monoclinic Hf$_{2}$CoNi$_{2}$PtSi$_{4}$ (Cm) by PBEsol → mean distance from Ni to its 4 nearest neighbours 2.269 Å, mean distance from Pt to its 4 nearest neighbours 2.344 Å
Co3FeNi2P4 (Pm) by PBE → mean distance from Ni to its 4 nearest neighbours 2.261 Å, mean distance from Fe to its 4 nearest neighbours 2.160 Å